{"formula": "TiVCAs", "sg": "P-6m2", "xc": "r²SCAN", "mean Bader basin volume (Ti) [Å³]": 8.8, "mean Bader basin volume (V) [Å³]": 8.9, "mean Bader basin volume (C) [Å³]": 12.4, "mean Bader basin volume (As) [Å³]": 19.8}
{"formula": "tetragonal CuMgNiF6", "sg": "No. 102", "xc": "r2SCAN+U", "mean Bader basin volume (Cu) [Å³]": 8.8, "mean Bader basin volume (Mg) [Å³]": 4.5, "mean Bader basin volume (Ni) [Å³]": 8.8, "mean Bader basin volume (F) [Å³]": 12.9}
{"formula": "trigonal Mg2NiI6", "sg": "No. 162", "xc": "r2SCAN+U+rVV10", "mean Bader basin volume (Mg) [Å³]": 6.4, "mean Bader basin volume (Ni) [Å³]": 12.8, "mean Bader basin volume (I) [Å³]": 45.1}
{"formula": "tetragonal Ba2Au3ZnGe4", "sg": "No. 115", "xc": "r²SCAN", "mean Bader basin volume (Ba) [Å³]": 25.2, "mean Bader basin volume (Au) [Å³]": 25.4, "mean Bader basin volume (Zn) [Å³]": 17.0, "mean Bader basin volume (Ge) [Å³]": 20.3}
{"formula": "orthorhombic Ca3Au2Ge3", "sg": "No. 63", "xc": "r²SCAN", "mean Bader basin volume (Ca) [Å³]": 14.1, "mean Bader basin volume (Au) [Å³]": 28.3, "mean Bader basin volume (Ge) [Å³]": 26.0}
{"formula": "orthorhombic Y2Pt2Ga", "sg": "No. 71", "xc": "r²SCAN", "mean Bader basin volume (Y) [Å³]": 15.5, "mean Bader basin volume (Pt) [Å³]": 26.4, "mean Bader basin volume (Ga) [Å³]": 19.4}
{"formula": "tetragonal V5Cr4Ir", "sg": "No. 123", "xc": "r²SCAN", "mean Bader basin volume (V) [Å³]": 10.9, "mean Bader basin volume (Cr) [Å³]": 13.6, "mean Bader basin volume (Ir) [Å³]": 19.4}
{"formula": "RbPH2Cl8", "sg": "P-1", "xc": "r2SCAN+rVV10", "mean Bader basin volume (Rb) [Å³]": 27.3, "mean Bader basin volume (P) [Å³]": 7.0, "mean Bader basin volume (H) [Å³]": 3.7, "mean Bader basin volume (Cl) [Å³]": 28.9}
{"formula": "orthorhombic HfPdAl2", "sg": "No. 63", "xc": "r²SCAN", "mean Bader basin volume (Hf) [Å³]": 15.7, "mean Bader basin volume (Pd) [Å³]": 28.4, "mean Bader basin volume (Al) [Å³]": 11.5}
{"formula": "triclinic cadmium pyrovanadate (Cd2V2O7)", "sg": "No. 2", "xc": "r²SCAN", "mean Bader basin volume (Cd) [Å³]": 14.3, "mean Bader basin volume (V) [Å³]": 7.2, "mean Bader basin volume (O) [Å³]": 14.0}
{"formula": "monoclinic C14H19NO", "sg": "No. 7", "xc": "r2SCAN+rVV10", "mean Bader basin volume (C) [Å³]": 9.6, "mean Bader basin volume (H) [Å³]": 6.4, "mean Bader basin volume (O) [Å³]": 16.8, "mean Bader basin volume (N) [Å³]": 11.8}
{"formula": "CsKNbSeS2", "sg": "P-1", "xc": "r2SCAN+rVV10", "mean Bader basin volume (Cs) [Å³]": 39.4, "mean Bader basin volume (K) [Å³]": 22.6, "mean Bader basin volume (Nb) [Å³]": 16.1, "mean Bader basin volume (Se) [Å³]": 45.0, "mean Bader basin volume (S) [Å³]": 37.3}
{"formula": "NaTlFeBr5", "sg": "C2/c", "xc": "r2SCAN+U+rVV10", "mean Bader basin volume (Na) [Å³]": 9.7, "mean Bader basin volume (Tl) [Å³]": 33.5, "mean Bader basin volume (Fe) [Å³]": 12.6, "mean Bader basin volume (Br) [Å³]": 41.6}
{"formula": "CrBO3", "sg": "R-3c", "xc": "r2SCAN+U", "mean Bader basin volume (Cr) [Å³]": 7.7, "mean Bader basin volume (B) [Å³]": 1.4, "mean Bader basin volume (O) [Å³]": 11.4}
{"formula": "monoclinic YMnF5", "sg": "No. 15", "xc": "r2SCAN+U", "mean Bader basin volume (Y) [Å³]": 12.3, "mean Bader basin volume (Mn) [Å³]": 10.4, "mean Bader basin volume (F) [Å³]": 16.7}
{"formula": "monoclinic Rb2LiNbCl6", "sg": "No. 12", "xc": "r2SCAN+rVV10", "mean Bader basin volume (Rb) [Å³]": 27.6, "mean Bader basin volume (Li) [Å³]": 3.5, "mean Bader basin volume (Nb) [Å³]": 13.7, "mean Bader basin volume (Cl) [Å³]": 30.3}
{"formula": "hexagonal Mg10Zn3Ga3", "sg": "No. 189", "xc": "r²SCAN", "mean Bader basin volume (Mg) [Å³]": 8.0, "mean Bader basin volume (Zn) [Å³]": 37.4, "mean Bader basin volume (Ga) [Å³]": 40.4}
{"formula": "monoclinic Ca4RhPt", "sg": "No. 15", "xc": "r²SCAN", "mean Bader basin volume (Ca) [Å³]": 17.5, "mean Bader basin volume (Rh) [Å³]": 39.6, "mean Bader basin volume (Pt) [Å³]": 51.6}
{"formula": "orthorhombic hafnium diantimonide (HfSb2)", "sg": "No. 58", "xc": "r²SCAN", "mean Bader basin volume (Hf) [Å³]": 15.6, "mean Bader basin volume (Sb) [Å³]": 28.7}
{"formula": "rhombohedral SrMgZn17", "sg": "No. 160", "xc": "r²SCAN", "mean Bader basin volume (Sr) [Å³]": 17.6, "mean Bader basin volume (Mg) [Å³]": 7.6, "mean Bader basin volume (Zn) [Å³]": 16.2}
{"formula": "orthorhombic Ca2AlSi3", "sg": "No. 44", "xc": "r²SCAN", "mean Bader basin volume (Ca) [Å³]": 14.1, "mean Bader basin volume (Al) [Å³]": 14.1, "mean Bader basin volume (Si) [Å³]": 27.9}
{"formula": "orthorhombic Mg3Se2S", "sg": "No. 71", "xc": "r²SCAN", "mean Bader basin volume (Mg) [Å³]": 5.9, "mean Bader basin volume (Se) [Å³]": 34.1, "mean Bader basin volume (S) [Å³]": 31.2}
{"formula": "rhombohedral La2PdAl6Si4", "sg": "No. 166", "xc": "r²SCAN", "mean Bader basin volume (La) [Å³]": 23.2, "mean Bader basin volume (Pd) [Å³]": 35.2, "mean Bader basin volume (Al) [Å³]": 8.7, "mean Bader basin volume (Si) [Å³]": 33.8}
{"formula": "YFeNiSi2", "sg": "I-4m2", "xc": "r²SCAN", "mean Bader basin volume (Y) [Å³]": 14.5, "mean Bader basin volume (Fe) [Å³]": 13.7, "mean Bader basin volume (Ni) [Å³]": 14.2, "mean Bader basin volume (Si) [Å³]": 16.5}
{"formula": "rhombohedral Hf2AuC", "sg": "No. 166", "xc": "r²SCAN", "mean Bader basin volume (Hf) [Å³]": 13.0, "mean Bader basin volume (Au) [Å³]": 25.7, "mean Bader basin volume (C) [Å³]": 14.1}
{"formula": "orthorhombic lanthanum iron oxide (LaFeO3)", "sg": "No. 74", "xc": "r2SCAN+U", "mean Bader basin volume (La) [Å³]": 17.6, "mean Bader basin volume (Fe) [Å³]": 7.2, "mean Bader basin volume (O) [Å³]": 12.0}
{"formula": "Ir4Pt", "sg": "I4/m", "xc": "r²SCAN", "mean Bader basin volume (Ir) [Å³]": 14.3, "mean Bader basin volume (Pt) [Å³]": 14.6}
{"formula": "tetragonal BiU3N4", "sg": "No. 123", "xc": "r²SCAN", "mean Bader basin volume (Bi) [Å³]": 35.6, "mean Bader basin volume (U) [Å³]": 17.7, "mean Bader basin volume (N) [Å³]": 11.8}
{"formula": "trigonal Li4AgI5", "sg": "No. 156", "xc": "r2SCAN+rVV10", "mean Bader basin volume (Li) [Å³]": 4.1, "mean Bader basin volume (Ag) [Å³]": 25.1, "mean Bader basin volume (I) [Å³]": 56.2}
{"formula": "B20 iron monogermanide", "sg": "No. 198", "xc": "r²SCAN", "mean Bader basin volume (Fe) [Å³]": 11.4, "mean Bader basin volume (Ge) [Å³]": 14.9}
{"formula": "Ag2GaAl4", "sg": "R-3m", "xc": "r²SCAN", "mean Bader basin volume (Ag) [Å³]": 20.2, "mean Bader basin volume (Ga) [Å³]": 19.8, "mean Bader basin volume (Al) [Å³]": 13.7}
{"formula": "triclinic Cu7Ag", "sg": "No. 2", "xc": "r²SCAN", "mean Bader basin volume (Cu) [Å³]": 11.8, "mean Bader basin volume (Ag) [Å³]": 15.2}